DFT results

[DFT (PBE)] cubic PbSiGe₂ (space group F4̄3m): E_form = 0.23 eV per atom
[r2SCAN+D4] BiSbTe3 (space group R3m): E_form = -0.20 eV per atom
[DFT (r2SCAN)] monoclinic Ti₂ZrPb₃O₉ (space group Pm): E_form = -2.59 eV per atom
[DFT (PBE)] orthorhombic In₆P₅As (space group C222): E_form = -0.24 eV per atom
[DFT (LDA)] monoclinic SnHfMg₄O₈ (space group P2/m) (remark: doubtful: it includes the strain energy of another functional's geometry): E_form = -2.96 eV per atom
[DFT (PBEsol)] YNbMo2 (space group P2/m): E_form = 0.33 eV per atom
[BLYP] orthorhombic MoW₂O₉ (space group Cmmm) (remark: doubtful: it includes the strain energy of another functional's geometry): E_form = -2.21 eV per atom
[PBE+U] orthorhombic Be₂EuSi₂O₇ (space group Pmn2₁): E_form = -3.27 eV per atom
[optB88-vdW] hexagonal Nb₂ZrN₃ (space group P6̄2m) (remark: doubtful: it includes the strain energy of another functional's geometry): E_form = -1.58 eV per atom
[PBEsol+D3] trigonal Pb₅Sn₂Si (space group P3m1): E_form = 0.31 eV per atom
[DFT (PBEsol)] defect chalcopyrite HgGa2Te4 (space group I-4): E_form = -0.25 eV per atom
[DFT (LDA)] orthorhombic MoTiTa₂S₈ (space group Pmm2): E_form = -1.25 eV per atom
[DFT (LDA)] tetragonal BiAl₂As (space group P4̄m2): E_form = -0.16 eV per atom
[DFT (LDA)] orthorhombic NbZrSiGe (space group Pmm2): E_form = -0.50 eV per atom
[revTPSS] cubic nickel monogermanide (space group P2₁3) (remark: doubtful: it includes the strain energy of another functional's geometry): E_form = -0.29 eV per atom
[PBE+U] orthorhombic VMgKF₆ (space group Imma): E_form = -3.43 eV per atom
[DFT (PBE)] Cd2Zn2TeSe3 (space group Fmm2): E_form = -0.59 eV per atom
[DFT (LDA)] rhombohedral GaSbSe₂Te (space group R3m): E_form = -0.22 eV per atom
[DFT (LDA)] orthorhombic TiNbSi₂ (space group Cmmm) (remark: doubtful: it includes the strain energy of another functional's geometry): E_form = -0.48 eV per atom
[DFT (PBE)] tetragonal ordered KCl₀.₅Br₀.₅ (space group P4/mmm): E_form = -1.83 eV per atom
[DFT (r2SCAN)] tetragonal GaAuMn₂ (space group P4/mmm) (remark: doubtful: it includes the strain energy of another functional's geometry): E_form = -0.24 eV per atom
[DFT (PBE)] Sm2Co14Ga3B2 (space group C2/m): E_form = -0.15 eV per atom
[DFT (PBEsol)] HfVO4 (space group P4/mmm): E_form = -2.82 eV per atom
[DFT (PBE)] orthorhombic Cr₂Tm₅Si₂ (space group Cmce): E_form = -0.12 eV per atom
[DFT (PBE)] rhombohedral Cu₅CrY₃ (space group R3̄): E_form = -0.10 eV per atom
[WC] orthorhombic ordered Mg₀.₅Zn₀.₅O (space group Pmn2₁): E_form = -2.07 eV per atom
[DFT (LDA)] monoclinic Pd₃PtTi₄Si₈ (space group Pm) (remark: doubtful: it includes the strain energy of another functional's geometry): E_form = -0.59 eV per atom
[LAK] rhombohedral In₃ScO₆ (space group R3) (remark: doubtful: it includes the strain energy of another functional's geometry): E_form = -2.46 eV per atom
[PET-OMAD-S+D3(BJ) (machine-learned potential)] monoclinic AgLi₅Cl₆ (space group C2/m): E_form = -1.71 eV per atom
[revPBE] monoclinic Ni₃PdGe₂Si₂ (space group Pm): E_form = -0.32 eV per atom
[DFT (PBEsol)] In5GaSbAs5 (space group P3m1): E_form = -0.19 eV per atom
[DFT (PBEsol)] orthorhombic ZnMgCa₂N₂I₂ (space group Cmm2): E_form = -0.81 eV per atom